Calculations on Na₂TiSe₂S (Pmmn, #59) with r2SCAN+rVV10 yield an E_form of -1.40 eV/atom.
With HSE06 hybrid DFT, we obtain for SrLu₂Po₄ (P2/m, #10) a theoretical direct band gap of 1.07 eV.
Calculations on SrIn₃Sn₂ (Cmmm, #65) with r2SCAN, from the optical spectrum yield a Drude plasma frequency of 6.40 eV.
With r2SCAN meta-GGA, we obtain for lead(II) sulfide (C2/m, #12) a theoretical direct band gap of 1.06 eV. When PbS (rocksalt, Fm-3m) is measured, the smallest direct gap is 0.41 eV (300 K, direct).